Calculated properties

amorphous InGaZnO4, O atom (bonded to 2 In, 1 Ga and 1 Zn at 1.96 to 2.37 Å), defect-free, quenched sample 5
functional: HSE06 on r²SCAN geometries
remark: such values missed their lab check; a learned potential made the glass
oxygen-17 quadrupolar coupling C_Q: 2.94 MHz